DFT results

Q: What does HSEsol give for K₅AgPb₃I₁₂ (Pm)?
A: The volume is 47 A^3/atom.

Q: What does r2SCAN+rVV10 give for TaSeS (Pnma) (no spin)?
A: The volume is 21 A^3/atom.